First-principles data

Q: What does GGA-PBEsol give for MoGe (space group P4/nmm)?
A: The ρλ along the c-axis is 27.90 10⁻¹⁶ Ω m².

Q: What does r²SCAN give for TiRuCoP2 (space group I-4m2, tetragonal) (in the unit cell of ScRuCoP2)?
A: The ρλ along the c-axis is 9.136 10⁻¹⁶ Ω m².